Q: What does HSE06@PBE give for Li4NH (I41/a)?
A: The computed minimum vertical band gap is 3.537 eV.